Simulation summary

BLYP predicts that Y2Al2Se (space group #166) (using the Y2Ga2Se cell parameters) has a density of states within about 0.2 eV of the Fermi level of 0.312 states/eV per atom. PBEsol predicts that FeB-type TiSi (under biaxial strain of +0.5% in the (001) plane) has a density of states within about 0.2 eV of the Fermi level of 0.297 states/eV per atom, an energy relative to the unstrained cell of 0.736 meV/atom and a mean in-plane stress, positive in tension of 1.653 GPa. MS-PBEl predicts that PdGe (space group #198) (using the NiGe cell parameters) (remark: doubtful: the average over energy may be far from the value at the Fermi level itself, and can even change the other way) has a density of states within about 0.2 eV of the Fermi level of 0.247 states/eV per atom. r2SCAN predicts that MgAuZn2 (space group #139) (using the MgPdZn2 cell parameters) has a density of states within about 0.2 eV of the Fermi level of 0.296 states/eV per atom, a mean Fermi velocity of 9.819 10⁵ m/s, a Drude plasma energy (mean over directions) of 8.235 eV, a Drude plasma energy (in the basal plane) of 8.432 eV, a Drude plasma energy (along c) of 7.825 eV and a resistivity times mean free path, ρλ (mean over directions) of 8.868 10⁻¹⁶ Ω m². HSE03 predicts that LaAuNiZn (space group #160) has a density of states within about 0.2 eV of the Fermi level of 0.516 states/eV per atom and a mean Fermi velocity of 5.404 10⁵ m/s. SCAN gives Ni3S2 (space group #155) a density of states within about 0.2 eV of the Fermi level of 0.393 states/eV per atom. HISS+SOC gives LaNiZnGe2 (space group #119) a density of states within about 0.2 eV of the Fermi level of 0.200 states/eV per atom. r2SCAN+SOC gives Al5P2As2Bi (space group #160) a density of states within about 0.2 eV of the Fermi level of 0.065 states/eV per atom. vdW-DF3-opt1 gives Ca2RuGaN (space group P4/mmm) a density of states within about 0.2 eV of the Fermi level of 0.305 states/eV per atom. r2SCAN gives Al2C (space group #164) a density of states within about 0.2 eV of the Fermi level of 0.137 states/eV per atom, a Drude plasma energy (mean over directions) of 4.337 eV, a Drude plasma energy (in the basal plane) of 4.190 eV, a Drude plasma energy (along c) of 4.618 eV, a resistivity times mean free path, ρλ (mean over directions) of 22.68 10⁻¹⁶ Ω m² and a resistivity times mean free path, ρλ (in the basal plane) of 27.27 10⁻¹⁶ Ω m². r2SCAN+rVV10 gives Zr4IrCu (space group Cmmm) a density of states within about 0.2 eV of the Fermi level of 0.490 states/eV per atom. HSE06 gives SnPtGe (space group F-43m) a density of states within about 0.2 eV of the Fermi level of 0.289 states/eV per atom and a mean Fermi velocity of 10.24 10⁵ m/s. PBEsol predicts that VZn3 (space group #194) has a density of states within about 0.2 eV of the Fermi level of 0.577 states/eV per atom, a spin polarisation near the Fermi level of 25.58 %, a shear modulus (Hill average) of 59.58 GPa, a Young's modulus (Hill average) of 154.6 GPa, a largest spin moment on one atom of 0.719 μB and an energy relative to the Pm-3m structure of 85.97 meV/atom. HSE06 predicts that AgCuAl (space group I4mm) has a density of states within about 0.2 eV of the Fermi level of 0.178 states/eV per atom and a mean Fermi velocity of 13.20 10⁵ m/s. r2SCAN gives ZnSbS (space group #31) (using the CoSbS cell parameters) a density of states within about 0.2 eV of the Fermi level of 0.320 states/eV per atom, a Drude plasma energy (mean over directions) of 5.127 eV and a resistivity times mean free path, ρλ (mean over directions) of 14.65 10⁻¹⁶ Ω m². optB88-vdW gives Lu2AsTe (space group #166) a density of states within about 0.2 eV of the Fermi level of 0.366 states/eV per atom and a mean Fermi velocity of 6.166 10⁵ m/s. OFR2 predicts that Mg3Zr2 (space group R-3m) (+3% biaxial strain in the (0001) plane, other dimensions held) has a density of states within about 0.2 eV of the Fermi level of 0.653 states/eV per atom, an energy relative to the unstrained cell of 15.97 meV/atom and a mean in-plane stress, positive in tension of 3.781 GPa. LDA predicts that LaPd4Pt (space group #65) has a density of states within about 0.2 eV of the Fermi level of 0.750 states/eV per atom. N12 gives Sc2WC2 (space group C2/c) a density of states within about 0.2 eV of the Fermi level of 0.457 states/eV per atom. HSE06 predicts that Ir3PtSi4 (space group #123) has a density of states within about 0.2 eV of the Fermi level of 0.383 states/eV per atom. LDA gives CrB4 (space group Immm) (+1.6% biaxial strain in the (001) plane) a density of states within about 0.2 eV of the Fermi level of 0.136 states/eV per atom. HSE06 predicts that AgZrPd2 (space group P4/mmm) (on the lattice of MgZrPd2) has a density of states within about 0.2 eV of the Fermi level of 0.480 states/eV per atom and a mean Fermi velocity of 5.348 10⁵ m/s. SCAN+rVV10 gives KSmSe2 (space group #166) (under an applied pressure of 1.5 GPa) a density of states within about 0.2 eV of the Fermi level of 0.578 states/eV per atom, a mean Fermi velocity of 0.852 10⁵ m/s, a spin polarisation near the Fermi level of 100 % and a largest spin moment on one atom of 5.082 μB. HSE06 gives Nb2Mo2CN3 (space group #6) a density of states within about 0.2 eV of the Fermi level of 0.176 states/eV per atom. LDA (VWN) gives CoSi (space group C2/m) a density of states within about 0.2 eV of the Fermi level of 0.734 states/eV per atom and a mean Fermi velocity of 3.531 10⁵ m/s. HSEsol+SOC gives RhPd2In3 (space group P4/mmm) a density of states within about 0.2 eV of the Fermi level of 0.261 states/eV per atom. PBEsol gives PbCdSnTe3 (space group #44) a density of states within about 0.2 eV of the Fermi level of 0.189 states/eV per atom. r2SCAN+D3(BJ)-ATM gives Sc2Se (space group #186) (using the Sc2S cell parameters) a density of states within about 0.2 eV of the Fermi level of 0.872 states/eV per atom. optPBE-vdW predicts that HfZrSe3Te (space group #156) ((0001) plane strained biaxially by +2%, remaining dimensions unchanged) has a density of states within about 0.2 eV of the Fermi level of 0.150 states/eV per atom, an energy relative to the unstrained cell of 7.163 meV/atom and a mean in-plane stress, positive in tension of 2.079 GPa. BLYP gives Lu2ZrN3 (space group P-3m1) (on the lattice of Y2ZrN3) a density of states within about 0.2 eV of the Fermi level of 0.197 states/eV per atom. MS2 predicts that Ti4GaSi (space group I422) has a density of states within about 0.2 eV of the Fermi level of 0.808 states/eV per atom. r2SCAN+SOC predicts that Ta3Pd2 (space group I4/mmm) (+2% biaxial strain in the (001) plane, other dimensions held) has a density of states within about 0.2 eV of the Fermi level of 0.707 states/eV per atom, an energy relative to the unstrained cell of 18.91 meV/atom and a mean in-plane stress, positive in tension of 8.714 GPa.